Task: estimate the r2SCAN result for monoclinic BaYF<sub>5</sub> (space group C2/c).
Answer: bulk modulus B<sub>0</sub> 78 GPa

Q: What does r2SCAN give for LuAgGe (space group P-62m)?
A: The bulk modulus B<sub>0</sub> is 98 GPa.

Q: What does r2SCAN give for CsLi2(OH)3 (space group Cmcm)?
A: The bulk modulus B<sub>0</sub> is 26 GPa.

Task: estimate the r2SCAN result for trigonal Ti<sub>6</sub>CN (space group P-31c).
Answer: bulk modulus B<sub>0</sub> 159 GPa